Formula, Space group, Case, Method, Remark, Result, experiment
tetragonal dizirconium silicide (321) surface, I4/mcm, -, r²SCAN+rVV10, -, γ_surf 2.5 J m⁻², -
chalcopyrite CuInS2, I-42d, -, r²SCAN+rVV10, -, shear modulus of elasticity 26 GPa; Young's modulus 71 GPa, -
BaRh2Zn3, P6/mmm, -, r2SCAN, -, shear modulus of elasticity 36 GPa; Young's modulus 95 GPa, -
Cs2SiS3, C2/m, "bands: hse06, direction: fastest, kelvin: 300, field: 100, length: 50, mass: 0.335, alpha: 0.5", "ensemble Monte Carlo (on r²SCAN's valleys corrected by HSE06, with an input set by hand)", with an input chosen by hand, "electron drift velocity vd at E = 100 kV/cm 0.31 10⁷ cm/s; electron ⟨E⟩ at 100 kV/cm 0.045 eV; transient electron drift velocity averaged over the initial 50 nm at 100 kV/cm 0.304 10⁷ cm/s; longitudinal electron mobility (∥ E, Monte Carlo) 32 cm2/V·s", -
monoclinic Co1 Cu2 O5 Si1, C2/m, temperature: 300, "Boltzmann equation in PET-OMat, on a structure that the potential relaxed and DFT didn't", without scattering by spins, "directionally averaged lattice contribution to the thermal conductivity at room temperature (MLFF + BTE) 2.61 W/mK; MLIP-BTE lattice thermal conductivity κL in the best-conducting direction at room temperature 4.02 W/mK; MLIP-BTE phonon thermal conductivity at room temperature, minimised over all directions 1.64 W/mK; anisotropy factor κ_lat(max)/κ_lat(min) at room temperature from the BTE with MLIP force constants 2.45; average isotopically pure lattice thermal conductivity at room temperature (BTE, machine-learning potential) 2.62 W/mK; MLIP lattice thermal conductivity in the a direction at room temperature from the phonon BTE 2.43 W/mK", -
tetragonal Cd2 Mg1 Te4 Zn1, I-42m, -, r2SCAN, -, shear modulus of elasticity 16 GPa; Young's modulus 42 GPa, -
rhombohedral Se1 Te1 Zn2, R3m, -, "AMSET without the carriers' screening of phonons (r²SCAN's bands fitted to HSE06's, with spin-orbit coupling)", -, "p-type carrier mobility at 600 K computed with AMSET 50 cm2/V·s; AMSET power factor S²σ at optimal hole doping at 600 K 7.5 μW/(cm K²); S (AMSET, p = 10¹⁹ cm⁻³, T = 600 K) 287 μV K⁻¹; p-type zT_max at 600 K for an assumed κ_lat 0.35; AMSET-calculated p-type mobility at 600 K along the axis with the second-highest mobility 72 cm2/V·s; Fröhlich scattering rate for holes in the pristine material at 600 K 88.2 per ps", -
wurtzite-derived zinc antimony nitride, Cmc2_1, -, G₀W₀@r²SCAN (with r²SCAN's spin-orbit coupling added), -, "computed min. direct gap (G0W0, incl. SOC) 1.47 eV; computed difference between the direct and fundamental band gaps (G0W0+SOC) 0.00 eV", -
hexagonal In4 S1 Se3, P6_3mc, -, r2SCAN, -, heat of formation -0.7 eV/atom, -
hexagonal lanthana, -, -, r2SCAN, -, static k value 26, static permittivity 30 (approximate value)
Sc4HfN4, I4/m, -, "r²SCAN, with independent particles", -, thin-film extinction coefficient (k) at λ = 248 nm 1.21; film refractive index at 248 nm 2.24, -
monoclinic B4 Ba7 S13, C2/c, -, HSEsol, -, magnetic moment 0.0 μB per atom, -
tetragonal Hg2 P4 Si1 Sn1, I-4, -, r²SCAN with spin-orbit coupling, -, "spin-orbit split-off energy ΔSO (r2SCAN) 0.095 eV; valence-band-edge spin splitting calculated with r²SCAN 0.000 meV; linear-in-k spin-splitting parameter of the valence band edge from r²SCAN 0.11 eV Å; Rashba character of the spin texture around the valence band maximum in r²SCAN 0.00 %; uniaxial share of the spin texture around the valence band maximum, calculated with r2SCAN 50 %", -
trigonal Al1 Hf1 Ti1, P-3m1, -, r2SCAN, -, magnetic moment 0.3 μB per atom, -
rhombohedral Al3 Pd4 Zn1, R3, -, r2SCAN, -, heat of formation -0.8 eV/atom, -
BaTiSi3O9, P-6c2, -, G₀W₀@r²SCAN, -, offset of the lowest direct bandgap above the fundamental bandgap in one-shot GW before excitonic corrections 0.03 eV, -
monoclinic Hg2 Sr5, C2/c, -, r2SCAN, -, V/N 43 Å³ per atom, -
orthorhombic Au3 Ga2 Pt1, Cmc2_1, -, "the Boltzmann equation for a metal (r²SCAN, scaled by Ziman's formula, with PBEsol's spin-orbit correction)", -, "Ziman resistivity ρe-ph at T = 77 K (r²SCAN plus SOC correction, if any) 8.73 micro-ohm cm", -
tetragonal Ag1 Al2 Cu1 S4, I-42m, -, the Bethe-Salpeter equation for an X-ray absorption spectrum (on r²SCAN's bands), -, S K-edge XANES first-peak cross section (BSE) 0.26 Mb, -
rhombohedral C2 Nb2 V1, R3m, -, r2SCAN, -, shear modulus of elasticity 132 GPa; Young's modulus 335 GPa, -
monoclinic Ca1 Ge2 O6 Ti1, P2_1/c, -, DD-r²SCANH with spin-orbit coupling, -, computed band gap 4.2 eV, -
orthorhombic Bi1 In4 P3, Amm2, "temperature: 300, mass of: Bi, mass: 74.9", "Boltzmann equation in r²SCAN+rVV10, with Bi's mass set to 74.9", "without scattering by electrons; metallic, and in good metals electrons carry most of the heat; the lattice part leaves out scattering by electrons, so may be too high", "r2SCAN Boltzmann-transport lattice thermal conductivity κ_lat at room temperature, averaged over x, y and z, with the mass of one element artificially changed 9.54 W/mK; largest eigenvalue of κ_lat (r2SCAN, phonon BTE, T = 300 K, one element's mass altered) 11.54 W/mK; r2SCAN BTE phonon thermal conductivity κph in the direction of poorest heat conduction at room temperature, with one element assigned a different mass 8.40 W/mK; lattice thermal conductivity anisotropy κ_max/κ_min at room temperature with one element's mass changed (BTE, r2SCAN) 1.37; mean phonon thermal conductivity of the isotopically pure crystal at room temperature from the Boltzmann transport equation in r2SCAN, with the mass of one element altered 9.56 W/mK; a-axis lattice thermal conductivity κ_lat at room temperature with mass substitution on one element (r2SCAN, phonon BTE) 11.54 W/mK", -
Pb4RhSb3O13, R3m, -, r2SCAN, -, "κL along a at room temperature (BTE, r2SCAN) 1.49 W/mK; r2SCAN lattice thermal conductivity κL in the b direction at room temperature from the phonon Boltzmann equation 1.49 W/mK; c-axis phonon thermal conductivity κph at room temperature (Boltzmann transport equation, r²SCAN meta-GGA) 1.45 W/mK; mean free path above which phonons carry half of the heat at room temperature (Boltzmann transport, r²SCAN) 2.4 nm; κL (avg., isotopically pure, 300 K, r2SCAN-BTE) 1.48 W/mK; r2SCAN BTE 4ph share of heat-carrying phonon scattering at room temperature 24.9 %", -
rhombohedral Al4 S8 Sn1, R3m, -, HSEsol, -, computed smallest direct gap 1.41 eV; computed E_gap with SO coupling 1.37 eV; calculated density 3.25 g/cm³; signed distance to the hull of all other phases (positive above) 24 meV atom⁻¹, -